[LDA] AuTlAsCl (P3m1): N(E) within ~0.2 eV of E_F = 0.562 states/eV per atom
[PBE] VWN2 (Pmm2, no. 25): N(E) within ~0.2 eV of E_F = 0.490 states/eV per atom, average band velocity magnitude at E_F = 3.775 10⁵ m/s
[WC] Nb3Mo2CN4 (Amm2): N(E) within ~0.2 eV of E_F = 0.208 states/eV per atom
[PBEsol] BaYMn2O5 (P4/mmm, no. 123), no spin: N(E) within ~0.2 eV of E_F = 1.295 states/eV per atom, energy relative to the FM-initialized state = 958.7 meV per Mn atom
[LDA] BiVO4 (bismuth vanadate) (Cmmm, no. 65) (remark: doubtful): N(E) within ~0.2 eV of E_F = 0.087 states/eV per atom
[PBEsol] CoCu (P63/mmc), +1.5% biaxial strain in the (0001) plane: N(E) within ~0.2 eV of E_F = 0.988 states/eV per atom, average band velocity magnitude at E_F = 3.169 10⁵ m/s, spin polarization ratio near the Fermi energy = -64.74 %, max. atomic spin moment m_s = 1.567 μ_B, E_strained − E_unstrained = 6.091 meV/atom, direction-averaged in-plane stress σ_ip (positive for tension) = 6.328 GPa
[PBEsol] CoNiO4, nanosheet: N(E) within ~0.2 eV of E_F = 0.430 states/eV per atom, spin polarization ratio near the Fermi energy = -93.03 %, max. atomic spin moment m_s = 0.720 μ_B
[rev-vdW-DF2] SnReTe4 (P-6m2, no. 187): N(E) within ~0.2 eV of E_F = 0.718 states/eV per atom
[PBE+D3(BJ)] AlBNAs (Pmm2): N(E) within ~0.2 eV of E_F = 0.203 states/eV per atom
[PBEsol] HfNi2Si2 (I4/mmm, no. 139), +1% biaxial strain in the (100) plane: N(E) within ~0.2 eV of E_F = 0.533 states/eV per atom, E_strained − E_unstrained = 2.261 meV/atom, direction-averaged in-plane stress σ_ip (positive for tension) = 2.776 GPa
[PBEsol] ReMn5Pt2 (Amm2, no. 38), -0.8% uniaxial strain along [001] (remark: doubtful): N(E) within ~0.2 eV of E_F = 0.546 states/eV per atom
[PBE] TaSiC2 (P-4m2, no. 115): N(E) within ~0.2 eV of E_F = 0.526 states/eV per atom, average band velocity magnitude at E_F = 4.035 10⁵ m/s, G_Hill = 61.74 GPa, Young's modulus (Voigt–Reuss–Hill average) = 167.5 GPa, C11 = 344.6 GPa, C12 = 90.26 GPa